At the transition-state theory on rev-vdW-DF2//r²SCAN+rVV10 (no better than guessing on published processes) level, the initial uptake of bis(hexafluoroacetylacetonato)copper with no inhibitor on bare Ru(0001) versus amorphous SiO2 with 4.1 OH per nm² (precursor at 10 Pa) (remark: this method missed its lab check on sticking probabilities; first steps on ideal surfaces, not a film's selectivity; one patch of a glass that a learned potential made; the slab has a lower form; this approach missed its lab check on selectivity; uptake on Ru(0001) may be too high) shows a log10 of the uptake rate ratio of Ru(0001) to SiO2 at 150 °C of 4.7, a log10 of the uptake rate ratio of Ru(0001) to SiO2 at 250 °C of 5.0 and a log10 of the uptake rate ratio of Ru(0001) to SiO2 at 350 °C of 5.1.
At the transition-state theory on r²SCAN+rVV10 level, MoO2Cl2 adsorbed on a full inhibitor layer of (dimethylamino)trimethylsilane (bound by SiMe3(NMe2) → SiC5H14N* + ½ H2; 1.9 per nm²), less one molecule per cell, on bare c-TaN(100) (distorted) (1.54 nm² periodic slab model) (remark: not checked against measurements; a better pose may have been missed; its electronic state is in doubt; the ideal slab's distortion is peculiar to this cell; with estimated vibrations) shows an Arrhenius activation energy for molecular desorption (400 °C) of 5.47 eV, a log10 of the prefactor of molecular desorption in s⁻¹ at 400 °C of 19.8, a base-10 logarithm of the rate constant for desorption of the intact molecule in s⁻¹ at 250 °C of -33.0, a base-10 logarithm of the rate constant for desorption of the intact molecule in s⁻¹ at 400 °C of -21.2 and a base-10 logarithm of the rate constant for desorption of the intact molecule in s⁻¹ at 550 °C of -13.7.
According to transition-state theory on r²SCAN+rVV10, the reaction O-[C3H9Si]* + Hf(NO3)4 → O-Hf(NO3)3* + [C3H9Si]NO3 at a full inhibitor layer of (dimethylamino)trimethylsilane (bound by SiMe3(NMe2) + H* → SiC3H9* + C2H7N; 2.5 per nm²) on amorphous HfO2 with 6.7 OH per 100 Å² of surface (10 Pa gas pressure, 1.19 nm² cell) (remark: not checked against measurements; one patch of a glass that a learned potential made; with estimated vibrations) has a log10(ν / s⁻¹) of the reaction out of the adsorbed state at 250 °C of 10.1 and a decadic logarithm of the rate coefficient in s⁻¹ for reaction out of the adsorbed state at 250 °C of -8.0.
At the ωB97M-V//r²SCAN+rVV10 level, the reaction O-H* + Mn(iPr-amd)2 → O-Mn(iPr-amd)* + HiPr-amd (Mn(iPr-amd)2 = bis(N,N'-diisopropylacetamidinato)manganese) at a full inhibitor layer of (dimethylamino)trimethylsilane (bound by SiMe3(NMe2) + H* → SiC3H9* + C2H7N; 2.8 per nm²) on amorphous SiO2 with 4.1 OH per 100 Å² of surface (1.45 nm² periodic slab model) (remark: not checked against measurements; a higher saddle may lie on the way; one patch of a glass that a learned potential made; the slab has a lower form) shows an apparent barrier (transition state vs. separated reactants) of 1.72 eV and a reaction barrier from the adsorbed state of 2.79 eV.
At the transition-state theory on r²SCAN+rVV10 level, the reaction O-H* + Mo(C6H6)2 → O-Mo(C6H6)(C6H6·H)* on a-MoO3 surface (4.1 OH nm⁻²) representing the native oxide of molybdenum (10 Pa gas pressure, 1.46 nm² cell) (remark: this method missed its lab check on sticking probabilities; a higher saddle may lie on the way; a lower path may exist; a structure isn't fully relaxed; an unconfirmed saddle; an upper limit; one patch of a glass that a learned potential made; with estimated vibrations) shows a log10(ν / s⁻¹) of the reaction out of the adsorbed state at 250 °C of 15.0 and a decadic logarithm of the rate coefficient in s⁻¹ for reaction out of the adsorbed state at 250 °C of 1.0.
According to transition-state theory on r²SCAN+rVV10, the reaction Si-H* + MoOCl4 → Si-MoOCl3* + HCl on Si(110) surface with each topmost Si atom capped by one hydrogen atom (10 Pa gas pressure, 1.25 nm² cell) (remark: this method missed its lab check on sticking probabilities; a lower path may exist; a spin crossing wasn't calculated; its electronic state is in doubt) has a log10 of the reverse rate constant in s⁻¹ at 250 °C of 11.1 and a log10 of the reaction probability per surface collision at 250 °C of -9.6.
According to transition-state theory on r²SCAN+rVV10, the reaction O-H* + MoO2Cl2 → O-MoO2Cl* + HCl on GaN(0001) with θ(OH) = 0.75 and θ(H2O) = 0.25 per top-layer Ga atom (10 Pa gas pressure, 1.05 nm² cell) (remark: not checked against measurements; other bonds change too; the polar slab has an unscreened field; the slab has a lower form) has an Arrhenius activation energy for product desorption into the gas phase at 250 °C of 0.35 eV, a log10 of the prefactor of desorption of the gaseous product in s⁻¹ at 250 °C of 15.6 and a decadic logarithm of the rate constant for release of the gaseous product from the surface in s⁻¹ at 250 °C of 12.2.
According to transition-state theory on optB88-vdW//r²SCAN+rVV10, the reaction [C6H5N]H* + Ru(EtCp)2 → [C6H5N]Ru(EtCp)* + EtCpH (Ru(EtCp)2 = bis(ethylcyclopentadienyl)ruthenium) at a full inhibitor layer of aniline (bound by aniline → C6H6N* + H*; 2.7 per nm²), less one molecule per cell, on NiSi(010) (bare, space group Pnma, shortest axis b) (10 Pa gas pressure, 1.13 nm² cell) (remark: not checked against measurements; crowded by its periodic images; from a constrained structure, not a true saddle; the slab has a lower form; with estimated vibrations) has a decadic logarithm of the rate coefficient in s⁻¹ for reaction out of the adsorbed state at 250 °C of -25.0.
According to rev-vdW-DF2//r²SCAN+rVV10, the reaction Hf(OtBu)4 → C16H35HfO4* + H* (by C-H scission, with the H going to the surface's N; Hf(OtBu)4 = tetrakis(tert-butoxo)hafnium) on bare TiN(100) surface (1.78 nm² periodic slab model) (remark: r2SCAN+rVV10 missed its lab check on barriers) has a reaction barrier from the adsorbed state of 1.33 eV and an apparent barrier (transition state vs. separated reactants) of -1.60 eV.
At the transition-state theory on r²SCAN+rVV10 level, the reaction [C2H5S]* + HfCl4 → Cl* + [C2H5S]HfCl3* at a full inhibitor layer of diethyl sulfide (bound by Et2S → C2H5S* + C2H5*; 2.7 per nm²) on clean (110) facet of W (10 Pa gas pressure, 1.48 nm² cell) (remark: not checked against measurements; from a constrained structure, not a true saddle; the top may be a constrained point on the way into the layer; with estimated vibrations) shows a decadic logarithm of the rate coefficient in s⁻¹ for reaction out of the adsorbed state at 250 °C of 10.6.
According to transition-state theory on optB88-vdW//r²SCAN+rVV10, (cyclopentadienyl)tris(dimethylamido)hafnium adsorbed on a full inhibitor layer of benzenethiol (bound by PhSH → C6H5S* + ½ H2; 1.9 per nm²) on clean (0001) facet of Ru (10 Pa gas pressure, 1.57 nm² cell) (remark: not checked against measurements; with estimated vibrations) has a log10 θ_mol,eq (fractional, non-reactive) at 250 °C of -6.2.
At the transition-state theory on rev-vdW-DF2//r²SCAN+rVV10 level, the reaction C4H9S* + H2O → BuSH + OH* at a full inhibitor layer of butanethiol (bound by BuSH → C4H9S* + ½ H2; 5.4 per nm²) on clean (111) facet of Pt (10 Pa gas pressure, 1.67 nm² cell) (remark: r2SCAN+rVV10 missed its lab check on layers' densities and losses; the reference surface relaxed to a lower form) shows an activation energy of the reaction from the adsorbed state, from the local Arrhenius slope at 250 °C of 1.73 eV, a decadic logarithm of the rate coefficient in s⁻¹ for reaction out of the adsorbed state at 250 °C of -4.6, a log10 of the reverse rate constant in s⁻¹ at 250 °C of 13.0 and a log10 of the reaction probability per surface collision at 250 °C of -19.7.
According to transition-state theory on rev-vdW-DF2//r²SCAN+rVV10, MoCl5 adsorbed on a full inhibitor layer of aniline (bound by aniline + OH* → C6H6N* + H2O; 4.9 per nm²) on wurtzite ZnO(0001) surface hydroxylated with 5.6 OH/nm² at bridging sites (10 Pa gas pressure, 1.44 nm² cell) (remark: not checked against measurements; the adsorbed precursor is ionized, so this holds only at about one per cell; the polar slab has an unscreened field; with estimated vibrations) has a log10 θ_mol,eq (fractional, non-reactive) at 400 °C of -7.6.
At the transition-state theory on rev-vdW-DF2//r²SCAN+rVV10 level, H2 adsorbed on amorphous WO3 with 4.1 OH per nm² (a model of tungsten's native oxide), carrying the product of O-H* + Ru(EtCp)(NC4H4) → O-Ru(EtCp)* + pyrrole (1.46 nm² cell, gas at 10 Pa) (remark: not checked against measurements; includes a rearrangement of the surface; one patch of a glass that a learned potential made; the reference surface relaxed to a lower form) shows a log10 θ_mol,eq (fractional, non-reactive) at 250 °C of -7.0.
At the transition-state theory on HSE06-D3(BJ)//r²SCAN+rVV10 level, the reaction [C2H5O]* + Hf(NMe2)4 → NMe2* + [C2H5O]Hf(NMe2)3 (Hf(NMe2)4 = tetrakis(dimethylamido)hafnium) at a full inhibitor layer of ethanol (bound by EtOH + OH* → C2H5O* + H2O; 5.7 per nm²) on wurtzite CoO(0001) with 5.7 bridging OH per nm² (a model of cobalt's native oxide) (1.40 nm² cell, gas at 10 Pa) (remark: not checked against measurements; an unconfirmed saddle; with estimated vibrations) shows an activation energy of the reaction from the adsorbed state, from the local Arrhenius slope at 250 °C of 2.09 eV, a decadic logarithm of the rate coefficient in s⁻¹ for reaction out of the adsorbed state at 250 °C of -10.2 and a log10 of the reaction probability per surface collision at 250 °C of -23.8.
At the r²SCAN+rVV10 level, HfCl4 adsorbed on a full inhibitor layer of p-toluidine (bound by toluidine → C7H8N* + ½ H2; 4.0 per nm²) on clean (111) facet of Cu (1.48 nm² periodic slab model) (remark: not checked against measurements) shows a non-dissociative adsorption energy (negative if bound) of -0.35 eV.